Simulation summary

With a learned potential, on a structure that the potential relaxed and DFT didn't, we obtain for Ca7La16BeSn8O48 [P1] an equilibrium volume V_0 from ML force field relaxation only (no DFT relaxation) of 14.02 Å³/atom, a ΔE_f with both energy and relaxation from an ML potential instead of DFT of -3.189 eV/atom and a ΔE_MLIP vs. competing phases (MLIP-relaxed, not DFT-relaxed) of 24 meV per atom.
With a learned potential, on a structure that the potential relaxed and DFT didn't, we obtain for Y4N2Te3 [Pnma, No. 62] an equilibrium volume V_0 from ML force field relaxation only (no DFT relaxation) of 24.74 Å³/atom, a ΔE_f with both energy and relaxation from an ML potential instead of DFT of -1.759 eV/atom and a ΔE_MLIP vs. competing phases (MLIP-relaxed, not DFT-relaxed) of 28 meV per atom.
Calculations on In24SiBi22Te [P4mm] with a learned potential, on a structure that the potential relaxed and DFT didn't yield an equilibrium volume V_0 from ML force field relaxation only (no DFT relaxation) of 29.13 Å³/atom, a ΔE_f with both energy and relaxation from an ML potential instead of DFT of 0.001 eV/atom and a ΔE_MLIP vs. competing phases (MLIP-relaxed, not DFT-relaxed) of 32 meV per atom.
Calculations on Bi2Re3O9 [I23, No. 197] with a learned potential, on a structure that the potential relaxed and DFT didn't yield an equilibrium volume V_0 from ML force field relaxation only (no DFT relaxation) of 13.04 Å³/atom, a ΔE_f with both energy and relaxation from an ML potential instead of DFT of -1.324 eV/atom and a ΔE_MLIP vs. competing phases (MLIP-relaxed, not DFT-relaxed) of 135 meV per atom.
With a learned potential, on a structure that the potential relaxed and DFT didn't, we obtain for Cu7O8 [P-1, No. 2] an equilibrium volume V_0 from ML force field relaxation only (no DFT relaxation) of 9.70 Å³/atom, a ΔE_f with both energy and relaxation from an ML potential instead of DFT of -0.620 eV/atom and a ΔE_MLIP vs. competing phases (MLIP-relaxed, not DFT-relaxed) of 96 meV per atom.
Calculations on KCu2SiTe4 [I-42m, No. 121] with a learned potential, on a structure that the potential relaxed and DFT didn't yield an equilibrium volume V_0 from ML force field relaxation only (no DFT relaxation) of 27.92 Å³/atom, a ΔE_f with both energy and relaxation from an ML potential instead of DFT of -0.275 eV/atom and a ΔE_MLIP vs. competing phases (MLIP-relaxed, not DFT-relaxed) of 97 meV per atom.
Calculations on ScZr2Ge2Te [Pmmn, No. 59] with a learned potential, on a structure that the potential relaxed and DFT didn't yield an equilibrium volume V_0 from ML force field relaxation only (no DFT relaxation) of 20.55 Å³/atom, a ΔE_f with both energy and relaxation from an ML potential instead of DFT of -0.991 eV/atom and a ΔE_MLIP vs. competing phases (MLIP-relaxed, not DFT-relaxed) of 57 meV per atom.
Calculations on Ta6Pd16Ga7 [Fm-3m] with a learned potential, on a structure that the potential relaxed and DFT didn't yield an equilibrium volume V_0 from ML force field relaxation only (no DFT relaxation) of 15.14 Å³/atom, a ΔE_f with both energy and relaxation from an ML potential instead of DFT of -0.460 eV/atom and a ΔE_MLIP vs. competing phases (MLIP-relaxed, not DFT-relaxed) of 141 meV per atom.
With a learned potential, on a structure that the potential relaxed and DFT didn't, we obtain for Ba2La2NiCu5 [P2_1/m, No. 11] an equilibrium volume V_0 from ML force field relaxation only (no DFT relaxation) of 25.34 Å³/atom, a ΔE_f with both energy and relaxation from an ML potential instead of DFT of -0.099 eV/atom and a ΔE_MLIP vs. competing phases (MLIP-relaxed, not DFT-relaxed) of 56 meV per atom.
With a learned potential, on a structure that the potential relaxed and DFT didn't, we obtain for Al7Mo8Re4N24 [C2/m, No. 12] an equilibrium volume V_0 from ML force field relaxation only (no DFT relaxation) of 9.71 Å³/atom, a ΔE_f with both energy and relaxation from an ML potential instead of DFT of -0.644 eV/atom and a ΔE_MLIP vs. competing phases (MLIP-relaxed, not DFT-relaxed) of 80 meV per atom.
With a learned potential, on a structure that the potential relaxed and DFT didn't, we obtain for Hf3Sb2N2 [R-3m] an equilibrium volume V_0 from ML force field relaxation only (no DFT relaxation) of 17.40 Å³/atom, a ΔE_f with both energy and relaxation from an ML potential instead of DFT of -1.179 eV/atom and a ΔE_MLIP vs. competing phases (MLIP-relaxed, not DFT-relaxed) of 149 meV per atom.
With a learned potential, on a structure that the potential relaxed and DFT didn't, we obtain for W4BeB4 [Cmcm, No. 63] an equilibrium volume V_0 from ML force field relaxation only (no DFT relaxation) of 9.96 Å³/atom, a ΔE_f with both energy and relaxation from an ML potential instead of DFT of -0.276 eV/atom and a ΔE_MLIP vs. competing phases (MLIP-relaxed, not DFT-relaxed) of 61 meV per atom.